GGA-PBEsol predicts that rhombohedral TiTa3V2N6 (titanium tantalum vanadium nitride) (R32, No. 155) has a lowest optical phonon at the zone centre (negative if imaginary) of 167.2 cm⁻¹, a resistivity from phonons at 300 K (in the basal plane) of 40.64 μΩ cm, a resistivity from phonons at 300 K (along c) of 22.60 μΩ cm, an electron-phonon coupling constant λ of 0.301 and an electrons' mean free path at 300 K of 6.133 nm.
MEAM (force field) gives AlN (aluminum nitride) (uniaxially strained by -0.5% along [0001]) a lowest optical phonon at the zone centre (negative if imaginary) of 199.4 cm⁻¹.
r²SCAN gives CuAu-ordered CuInS2 (P-4m2) (+1% biaxial strain in the (001) plane) a lowest optical phonon at the zone centre (negative if imaginary) of 66.36 cm⁻¹.
GGA-PBEsol predicts that tetragonal Sr2Ir2AlSi (strontium iridium aluminum silicide) (P4mm, No. 99) (under biaxial strain of -1.5% in the (001) plane) has a lowest optical phonon at the zone centre (negative if imaginary) of 105.3 cm⁻¹.
LDA predicts that VMn3 (Pm-3m) has a lowest optical phonon at the zone centre (negative if imaginary) of 151.9 cm⁻¹.
PET-OMAD-S (machine-learned potential) predicts that tetragonal intermetallic AgCu5 (P4/mmm, No. 123) (ε = +1.5% along [110], all other strain components zero) has a lowest optical phonon at the zone centre (negative if imaginary) of 77.22 cm⁻¹.
GGA-PBEsol gives tetragonal ordered AgGa0.5Al0.5S2 (I-4, No. 82) a lowest optical phonon at the zone centre (negative if imaginary) of 35.13 cm⁻¹, a mean electronic relative permittivity of 6.782, a lattice thermal conductivity along the c axis at 300 K of 1.118 W/(m K) and a long-wavelength refractive index (mean over directions) of 2.604.
r²SCAN gives BaCdOSe (P63mc) (-0.75% biaxial strain in the (0001) plane) a lowest optical phonon at the zone centre (negative if imaginary) of 42.02 cm⁻¹, a mean electronic relative permittivity of 4.925, a long-wavelength refractive index (mean over directions) of 2.219 and a birefringence (extraordinary less ordinary index) of -0.211.